DFT results

Formula & Symmetry & System & Theory & Remark & Result \\
\hline
Ba3Te2Se & P-3m1 & - & r2SCAN and r2SCAN+rVV10 & - & highest polar longitudinal frequency 154 cm-1 \\
AgC6F5 & Cmcm & holes & HSE06 + spin-orbit coupling & - & Seebeck coefficient at 900 K (doping 1e+18 per cm³) 667 μV/K; Seebeck coefficient at 900 K (doping 1e+19 per cm³) 469 μV/K; Seebeck coefficient at 900 K (doping 1e+20 per cm³) 272 μV/K; Seebeck coefficient at 900 K (doping 1e+21 per cm³) 87 μV/K \\
A15 Ta₃Sn & - & - & DFT (r2SCAN) & - & phonon energy below which half of the resistivity at 77 K lies 9.2 meV \\
Ge1 Pt1 S1 & Pca2₁ & - & hybrid DFT (HSE06) & - & electronic permittivity 14.7; refractive index 3.84; birefringence 0.094; reflectance below the gap 0.344; electronic polarisability 10.1 Å³ per formula unit \\
As2 Ca1 F12 & P4̄m2 & - & r2SCAN+rVV10 & has imaginary modes & most imaginary phonon frequency -77 cm-1; highest phonon frequency 793 cm-1; highest longitudinal phonon frequency at gamma 793 cm-1 \\
alpha-MgSO₄ & - & holes in the valence band & r2SCAN + spin-orbit coupling & - & highest power factor over relaxation time (300 K) 20 ×10¹⁰ W/(m K² s); highest power factor over relaxation time (600 K) 38 ×10¹⁰ W/(m K² s); highest power factor over relaxation time (900 K) 45 ×10¹⁰ W/(m K² s) \\
Fe₂Pt₂O₇ (iron platinum oxide) & Fd3̄m & 300 K & r2SCAN+U & - & frequency below which heat is carried (50%) 56 cm-1; frequency below which heat is carried (90%) 148 cm-1 \\
Na2Si2S5 & Cmcm & - & DFT (r2SCAN) & - & vibrational free energy (50 K) 46 meV/atom; vibrational free energy (100 K) 42 meV/atom; vibrational free energy (200 K) 25 meV/atom; vibrational free energy (298 K) -1 meV/atom; vibrational free energy (600 K) -120 meV/atom; vibrational free energy (1000 K) -336 meV/atom \\
Cr1 Ga1 O6 Te1 & P4₂nm & - & r2SCAN+U & - & volume 10 Å³/atom \\
GeIrTe & P21/c & - & DFT (r2SCAN) & - & highest phonon frequency 293 cm-1; mean phonon frequency 167 cm-1; Debye temperature of the mean phonon frequency 321 K; widest phonon gap 25 cm-1; zero point energy 31.1 meV/atom; isochoric specific heat at 298 K 0.180 J/(g K) \\
AgAlSnTe₄ (silver aluminum tin telluride) & I4̄ & 600 K & r2SCAN+rVV10 & - & median free path (heat carriers) 27 nm; median speed (heat carriers) 1.5 km/s; median lifetime (heat carriers) 17 ps \\
orthorhombic PtSi & - & - & DFT (r2SCAN) & - & percent change of axes for 1 percent of volume (a) 0.39; percent change of axes for 1 percent of volume (b) 0.33; percent change of axes for 1 percent of volume (c) 0.28 \\